First-principles data

When the band of the O-H stretch of weakly hydrogen-bonded OH bonded to Si (one mode per cell) at the reacting site before the step O-SiMe3* + ZnEt2 → O-ZnEt* + SiMe3Et (earlier: SiMe3(NMe2) binds at O-H and loses NMe2 as HNMe2) on hydroxylated α-cristobalite SiO$_{2}$(101) (single silanols, 4.9 OH/nm²) (simulation cell of 1.6 nm²) is calculated with PBEsol (remark: not checked against measurements), the surface-normal component of the infrared intensity per cell is 0.6 km/mol.